We ran PBEsol on B3P2As [Pmm2] and found that its energy of formation is -0.3 eV/atom.